Simulation summary

[r2SCAN] Ti3AuO in Pm-3m, cubic, 197Au Mössbauer resonance: QS(Au) = 0.00 mm/s
[r2SCAN] Hf6AuGa in Pm-3, cubic, 197Au Mössbauer resonance: QS(Au) = 0.00 mm/s
[r2SCAN] CaAu2Sn in Fm-3m, 197Au Mössbauer spectrum: QS(Au) = 0.00 mm/s
[r2SCAN] MgAgAuGa in F-43m, cubic, 197Au Mössbauer resonance: QS(Au) = 0.00 mm/s